With ωB97M-V//ωB97X-D3(BJ), we obtain for gaseous GaMeBr2 (name: dibromo(methyl)gallium) a Br 4p contribution to the orbital from which the electron is removed in vertical ionisation of 92 %, a C 2p contribution to the orbital from which the electron is removed in vertical ionisation of 6 % and a r_rms of the orbital vacated on vertical ionisation of 2.0 Å.
Calculations on Sb on a lattice site neighboring a single vacancy (SbSi–VSi) in Si (charge -2, spin 1/2, about D3d symmetry, nucleus: Si with 4 Si at 2.36 Å, 3.84 Å from the atom with the most spin, mean of 6 alike) with PBEsol on HSE06 geometries (remark: probably depends on the cell's size; sensitive to the k-mesh) yield a spin density integrated over the atom's Voronoi cell of 0.003 electrons.